First-principles data

According to DFT (r2SCAN), LiNdGeO4 in Pbcn has an electron mass (along a) of 0.44 m_e, an electron mass (along b) of 0.48 m_e and an electron mass (along c) of 0.57 m_e. According to DFT (r2SCAN), SrHgPb in P63mc has an interband ε2 (3 eV) of 11 and an interband ε2 (5 eV) of 4.6. According to DFT (r2SCAN), TiZr2N3 in Immm has a colour CIELAB (L*) of 89, a colour CIELAB (a*) of -2, a colour CIELAB (b*) of 23 and a colour CIELAB (C*) of 23. According to DFT (r2SCAN), SnPdSrGe2 in I4mm has a plasma frequency of 5.44 eV, a rms Fermi velocity of 8.76 ×10⁵ m/s, a resistivity times mean free path of 15.3 ×10⁻¹⁶ Ω m², a lowest plasma frequency of 4.37 eV, a highest plasma frequency of 5.90 eV and a resistivity times mean free path along best axis of 13.6 ×10⁻¹⁶ Ω m². According to DFT (r2SCAN), AuMnLaGe2 in I-4m2 has a net moment of 0.83 μB/atom. At the DFT (r2SCAN) level, InNa3As2 in P21/c shows a nearest neighbours (In–As) of 2.68 Å and a nearest neighbours (Na–As) of 2.87 Å. According to DFT (r2SCAN), InZn28 in I-43m has a field gradient Vzz (In) of 0.00 ×10²¹ V/m². According to DFT (r2SCAN), Al2NiLu in Cmcm has an elastic constant (C11) of 193 GPa, an elastic constant (C12) of 69.3 GPa, an elastic constant (C13) of 91.6 GPa, an elastic constant (C22) of 165 GPa, an elastic constant (C23) of 54.5 GPa and an elastic constant (C33) of 177 GPa. According to DFT (r2SCAN), Al3FeZr3Ge2 in P-62m has a states at the Fermi level of 0.46 per eV per atom. At the r2SCAN+U level, AlMnSr2O6 in Fm-3m shows a volume of 11.0 Å³/atom. At the r2SCAN+rVV10 level, Y8Sn3BiTe4 in R-3m shows an absorption of a small sphere in water (400 to 700 nm) of 15 μm²/μm³ and an absorption of a small sphere in water (700 to 1350 nm) of 5.3 μm²/μm³. According to DFT (r2SCAN), Ga3V2Hf4C3 in C2/c has an energy of formation of -0.74 eV/atom.